Calculated properties

* baddeleyite (ZrO₂), Zr-site Pb, M_tot = 1 μ_B at q = -1, M_tot = 0 μ_B at q = -2: HSE06 (remark: one charge is never the lowest (negative U)) offset ΔQ of the potential energy curve minima for charge states -1 and -2 1.65 amu^½ Å, peak atomic displacement for the -1/-2 charge-state pair 0.15 Å
* gallium phosphide GaP, P-site O neighboring a missing Ga atom, C3v-symmetric defect, net charge 0: RPBE at r2SCAN's lattice mean O–Ga distance over 3 neighbors of the defect O atom in a 64-site cell with one k-point 2.011 Å
* rutile TiO₂, Ti-site Pt, charge -2, atom: Ti with 6 O at 1.89 to 2.00 Å, 3.6 Å from the defect: r²SCAN (remark: the ground state's spin is unsure) ground-state q_Bader(Ti) 2.27 e, Bader charge difference Δq of Ti (defective minus pristine crystal) -0.07 e
* atomic O adsorbed on Ru(10-15) precovered with 1.2 dmbd per nm², 1.69 nm² cell, dmbd: 2,3-dimethylbutadiene: rev-vdW-DF2 (remark: this method missed its lab check on clean surfaces; the clean surface's cell may differ in width) weakening of adsorption relative to the clean surface (positive if weaker) -0.09 eV
* GaP (F-43m) with Zn on 6.25% of the Ga sites (1.5×10²¹ cm⁻³), periodic array of neutral dopants, at the undoped r2SCAN lattice, no spin-orbit coupling: LAK on r2SCAN geometries (remark: not checked against measurements) hole–dopant scattering potential (rms matrix element × cell volume) for states 0.81 Å⁻¹ apart and 0.29 eV from the band edge 66 eV Å³
* Pd in place of one Cu atom 1.8 Å below the Cu(100) surface: r2SCAN+rVV10 on rescaled rev-vdW-DF2 geometries (remark: the same calculation in rev-vdW-DF2 missed its lab check on pure metals) energy to replace one copper atom with palladium using the elemental solids as reservoirs -0.33 eV, impurity segregation energy, E(this site) − E(same site type 5.4 Å deep) 0.04 eV
* bare C54-TiSi2(001), Cl atom (bonded to Ti of the surface) of reacted SiMeCl3 (split into CH3Cl2Si (on Si and Ti) and Cl (on Ti)), coverage 0.64 per nm²: PBEsol ΔSCF on r2SCAN+rVV10 geometries (remark: not checked against measurements; the thin slab distorts; the surface is metastable, as it has a lower form; other products may be lower) core-level Cl 2p3/2 binding-energy shift (relative to Cl bonded to Si in gaseous SiMeCl3, after adding the adsorbate-free surface's work function) -4.17 eV
* orthorhombic (Pca2_1) Hf₀.₅Zr₀.₅O₂(111) ferroelectric capacitor with Ru(0001) electrodes at zero bias, 6 cation planes thick, ordered alloy, hcp Ru strained to fit the film, abrupt single-domain model, polarization counted from cubic fluorite, with Pt in place of the metal of the electrode's first plane at its top interface, at the bottom electrode: PBEsol with a finer k-mesh on r2SCAN+rVV10 geometries (remark: the same calculation in r2SCAN+rVV10 missed its lab check; includes any change in the interface's bonding) ΔΦB for electrons (P away from electrode − P toward electrode) -0.20 eV
* Ti₂CN (I4₁/amd), interstitial B atom, most stable site, B next to 1 N and 2 C and 1 Ti, B taken from B2H6 with release of H2: RPBE on rescaled r2SCAN geometries (remark: not checked against measurements) solution energy E_sol excluding zero-point energy 3.39 eV, energy of dissolution (r2SCAN ZPVE included) 3.11 eV
* Ga substituting for As near the interface of Al₂O₃ on In₀.₅Ga₀.₅As(110), 0.7 Å into the In0.5Ga0.5As from interface 1, the upper (110) face of In0.5Ga0.5As against Al2O3, at a site bonded to 1 Al + 2 Ga + 1 In, Fermi level at the VBM of In0.5Ga0.5As, against α-Ga and grey As: r²SCAN (remark: one site in one model; not checked against measurements) defect formation energy in charge state +2 0.70 eV, defect formation energy in charge state 0 0.17 eV
* rock salt Al0.67Sc0.33N with Hf on 4.17% of the cation sites and C on 4.17% of the anion sites, stress-free, one quasi-random Al30Sc16Hf2C2N46 cell: r2SCAN+rVV10 average Bader charge of Al 2.52 e, average Bader charge of Sc 1.89 e, average Bader charge of Hf 2.33 e, average Bader charge of N -2.28 e, average Bader charge of C -2.67 e
* aqueous cleavage of the Si-As bond of SiF3-AsH2 (a cluster model of arsenic-doped silicon) by water, extra explicit H2O: 3, medium: pure water, mechanism: associative: r2SCAN-D4/SMD//B3LYP-D4 (remark: this method missed its lab check) maximum Gibbs energy rise from the reactants or any minimum to a later transition state at 25 °C 36.6 kJ/mol, log10 of the pseudo-first-order Eyring rate constant per bond in s⁻¹ at 25 °C in pure water 6.4
* amorphous oxide of In and Zn in the atomic ratio 1:3, In atom (bonded to 6 O at 2.12 to 2.43 Å), undefected host, quenched structure no. 5: r²SCAN (remark: such values missed their lab check, which had only other elements; a learned potential made the glass) ¹¹⁵In quadrupolar coupling constant C_Q 239 MHz, electric field gradient asymmetry parameter 0.23
* AlN(0001) with 0.75 F per top-layer Al atom, surface Al atom (bonded to 3 N and F; 1.8 Å below the adsorbate-free surface's top heavy atom) beside intact adsorbed EtSH, surface coverage 1.00 nm⁻²: r2SCAN ΔSCF on r2SCAN+rVV10 geometries (remark: its lab check passed, but had no case like this; the slab has an unscreened polarization field; the slab's own field lowers the top's lines by roughly 0.55 eV against the substrate's; its calibration, in a metal, may not carry over; a bond of the surface opens) Al 2p3/2 core ionization energy (relative to the vacuum level of the surface with no adsorbate, calibrated using one experimental peak) 80.89 eV
* interstitial oxygen near the interface between amorphous Al₂O₃ and the underlying amorphous In₃GaZn₂O₈, 2.9 Å into the amorphous Al2O3 from interface 2, bonded to 2 Al + 1 In at charge +2, bonded to 2 Al + 1 Zn at charge -2, Fermi level at the VBM of amorphous In3GaZn2O8, against O2 molecules: r²SCAN (remark: one site in one model; includes a wider rearrangement of the stack; not converged with the cell's size; its depth differs with its charge; not checked against measurements) defect formation energy in charge state -2 2.17 eV
* aqueous [Mg(C2H3O2)(OH)(H2O)4], octahedral, singlet, ligand bound by 1 carboxyl O; ligand, in any protonation state: acetate: ωB97M-V/SMD//B3LYP-D4 with no outer waters Wiberg bond index (WBI) for Mg–O(carboxyl) 0.10, WBO(Mg–OH) 0.15, Wiberg index of the magnesium–water bond 0.08